Calculations on a Sr atom occupying a Zr lattice site in monoclinic zirconium dioxide (charge -1, spin 1/2, about C1 symmetry, nucleus: Zr with 7 O at 2.03 to 2.32 Å, 3.92 Å from the atom with the most spin) with HSE (remark: this charge is never the stable one; the isotropic part lacks core polarization) yield a b(⁹¹Zr) (axial hf coupling, A∥ = a + 2b) of -3.78 MHz.
With DD-PBE0 on HSE06 geometries, we obtain for P on Si's site in ZrSiO4 (space group I41/amd) (charge -2, spin 1/2, about C1 symmetry, nucleus: Zr with 8 O at 2.10 to 2.34 Å, 3.1 Å from the atom with the most spin) (remark: this charge is never the stable one; the isotropic part lacks core polarization) a b(⁹¹Zr) (axial hf coupling, A∥ = a + 2b) of -1.20 MHz.
Calculations on C on O's site next to Y on Zr's site in HfZrO4 (space group Pc) (polar orthorhombic phase, Hf and Zr in alternate (001) planes, charge +2, spin 1/2, on the O site with 2 Hf and 2 Zr at a mean 2.19 Å, about C1 symmetry, nucleus: Zr with 6 O at 2.06 to 2.19 Å and 1 C at 2.34 Å, 2.34 Å from the atom with the most spin) with PBEsol on HSE06 geometries (remark: the isotropic part lacks core polarization) yield a b(⁹¹Zr) (axial hf coupling, A∥ = a + 2b) of -5.15 MHz.